{"formula": "triclinic Nb8As7P", "sg": "P1, no. 1", "xc": "PBEsol", "remark": "doubtful: it includes the strain energy of another functional's geometry", "enthalpy of formation [eV atom⁻¹]": -0.75}
{"formula": "rhombohedral AlGaIn2O6", "sg": "R3, no. 146", "xc": "PBE", "enthalpy of formation [eV atom⁻¹]": -1.89}
{"formula": "monoclinic Mg2Zn4S3Te3", "sg": "Cm, no. 8", "xc": "r²SCAN+rVV10+SOC", "remark": "doubtful: it includes the strain energy of another functional's geometry", "enthalpy of formation [eV atom⁻¹]": -0.88}
{"formula": "orthorhombic VWN2", "sg": "Imm2, no. 44", "xc": "vdW-DF-C09", "remark": "doubtful: it includes the strain energy of another functional's geometry", "enthalpy of formation [eV atom⁻¹]": -1.21}
{"formula": "trigonal CoPtNi", "sg": "P3m1, no. 156", "xc": "PET-OMat-S (machine-learned potential)", "enthalpy of formation [eV atom⁻¹]": 0.00}
{"formula": "monoclinic LaYTaNbO8", "sg": "C2, no. 5", "xc": "PBE", "remark": "doubtful: it includes the strain energy of another functional's geometry", "enthalpy of formation [eV atom⁻¹]": -3.20}
{"formula": "monoclinic SnC3Si8", "sg": "Cm, no. 8", "xc": "PET-OMAD-S (machine-learned potential)", "enthalpy of formation [eV atom⁻¹]": 0.14}
{"formula": "rhombohedral Li2MnTa3O8", "sg": "R3m, no. 160", "xc": "PBE", "remark": "doubtful: it includes the strain energy of another functional's geometry", "enthalpy of formation [eV atom⁻¹]": -2.29}
{"formula": "orthorhombic RuPt4", "sg": "Immm, no. 71", "xc": "PBE", "remark": "doubtful: it includes the strain energy of another functional's geometry", "enthalpy of formation [eV atom⁻¹]": 0.02}
{"formula": "ilmenite-type lithium tantalate", "xc": "r2SCAN", "remark": "doubtful: it includes the strain energy of another functional's geometry", "enthalpy of formation [eV atom⁻¹]": -2.93, "experiment": "LiTaO3 (hexagonal, R3c): formation enthalpy = -1419.2 kJ/mol (298 K)"}
{"formula": "Cs2Pb2Cl3I2Br", "sg": "Pmmm", "xc": "LDA", "enthalpy of formation [eV atom⁻¹]": -1.49}
{"formula": "cubic InGa3Sb4", "sg": "P-43m, no. 215", "xc": "r2SCAN", "enthalpy of formation [eV atom⁻¹]": -0.22}